First-principles data

Compound, System, Theory, Remark, Result
amorphous InGaZnO4 generated with a cooling rate of 270 K/ps, "O atom (bonded to 2 In and 2 Ga; 3.36 Å from the defect) at interstitial H (charge +1; as a hydroxyl; nearest metals Ga at 2.4 Å, In at 2.6 Å, In at 2.8 Å, Zn at 2.9 Å and Ga at 3.1 Å)", LAK on r²SCAN geometries, such values missed their lab check; a learned potential made the glass, ¹⁷O NMR quadrupolar coupling parameter C_Q -2.68 MHz
amorphous InGaO_x (In/Ga = 3/1), "O atom (bonded to 3 In at 2.06 to 2.10 Å), non-defective cell, melt-quench realization 1", r²SCAN with semicore states, such values missed their lab check; a learned potential made the glass, ¹⁷O NMR quadrupolar coupling parameter C_Q 6.03 MHz
amorphous InGaO_x (In/Ga = 1/5), "O atom (bonded to 1 In and 2 Ga; 2.97 Å from the defect) at interstitial H (charge +1; as a hydroxyl; nearest metals Ga at 2.4 Å, Ga at 2.5 Å, In at 2.5 Å, Ga at 2.8 Å and Ga at 2.9 Å)", LAK on r²SCAN geometries, such values missed their lab check; a learned potential made the glass, ¹⁷O NMR quadrupolar coupling parameter C_Q 4.68 MHz
non-crystalline In–Ga–Zn oxide with [In]:[Ga]:[Zn] = 1:4:1, "O atom (bonded to 2 Ga and 1 Zn; 2.76 Å from the defect) at an O vacancy (charge +2; the missing O was bonded to 1 In and 2 Ga; nearest metals Ga at 2.4 Å, In at 2.5 Å, Ga at 2.9 Å, Ga at 2.9 Å and Ga at 3.3 Å)", HSE06 on r²SCAN geometries, "such values missed their lab check; a learned potential made the glass; the sign means little, as η is near 1", ¹⁷O NMR quadrupolar coupling parameter C_Q -5.00 MHz
non-crystalline In–Ga–Zn oxide with [In]:[Ga]:[Zn] = 1:1:2, "O atom (bonded to 1 In, 1 Ga and 2 Zn; 2.46 Å from the defect) at interstitial H (charge +1; as a hydroxyl; nearest metals Zn at 2.3 Å, In at 2.6 Å, In at 2.8 Å, Ga at 2.8 Å and Zn at 3.3 Å)", DFT (r2SCAN), such values missed their lab check; a learned potential made the glass, ¹⁷O NMR quadrupolar coupling parameter C_Q -3.64 MHz; asymmetry parameter of the nuclear quadrupole interaction 0.66
amorphous InGaO_x (In/Ga = 1/2), "O atom (bonded to 2 In and 2 Ga at 1.87 to 2.38 Å), non-defective cell, melt-quench realization 2", HSE06 on r²SCAN geometries, such values missed their lab check; a learned potential made the glass, ¹⁷O NMR quadrupolar coupling parameter C_Q 2.90 MHz
amorphous InZnO_x (In/Zn = 1/1), "O atom (bonded to 2 In and 2 Zn; 3.40 Å from the defect) at interstitial H (charge -1; as a hydroxyl; nearest metals In at 2.7 Å, In at 2.7 Å, In at 2.9 Å, In at 3.1 Å and Zn at 3.1 Å)", DFT (r2SCAN), "such values missed their lab check; a learned potential made the glass; it may ionize in a larger cell; metals trap two of the electrons, and in HSE06 such forms are almost never as stable as charge +1; includes a lasting rearrangement of the glass", ¹⁷O NMR quadrupolar coupling parameter C_Q -2.28 MHz; asymmetry parameter of the nuclear quadrupole interaction 0.81
non-crystalline In–Ga–Zn oxide with [In]:[Ga]:[Zn] = 2:2:1, "O atom (bonded to 1 In and 2 Ga at 1.83 to 2.06 Å), non-defective cell, melt-quench realization 2", HSE06 on r²SCAN geometries, such values missed their lab check; a learned potential made the glass, ¹⁷O NMR quadrupolar coupling parameter C_Q 5.11 MHz
non-crystalline In–Ga–Zn oxide with [In]:[Ga]:[Zn] = 2:1:1, "O atom (bonded to 1 In and 2 Zn at 1.88 to 2.09 Å), non-defective cell, melt-quench realization 3", LAK on r²SCAN geometries, such values missed their lab check; a learned potential made the glass, ¹⁷O NMR quadrupolar coupling parameter C_Q 3.81 MHz
non-crystalline In–Ga–Zn oxide with [In]:[Ga]:[Zn] = 5:1:6, "O atom (bonded to 3 In and 2 Zn at 2.10 to 2.29 Å), non-defective cell, melt-quench realization 4", LAK on r²SCAN geometries, such values missed their lab check; a learned potential made the glass, ¹⁷O NMR quadrupolar coupling parameter C_Q -1.28 MHz
non-crystalline In–Ga–Zn oxide with [In]:[Ga]:[Zn] = 1:1:4, "O atom (bonded to 3 Zn; to 4 Zn without the defect; 1.61 Å from the defect) at an O vacancy holding one H (charge +1; as H on metal; the missing O was bonded to 4 Zn; nearest metals Zn at 2.1 Å, Zn at 2.3 Å, Zn at 2.4 Å, Zn at 2.6 Å and Zn at 3.3 Å)", LAK on r²SCAN geometries, such values missed their lab check; a learned potential made the glass; includes a lasting rearrangement of the glass, ¹⁷O NMR quadrupolar coupling parameter C_Q 4.32 MHz
amorphous Ga2O3, "O atom (bonded to 3 Ga at 1.81 to 1.90 Å), defect-free, quenched sample 4", r²SCAN with semicore states, such values missed their lab check; a learned potential made the glass, ¹⁷O NMR quadrupolar coupling parameter C_Q 5.22 MHz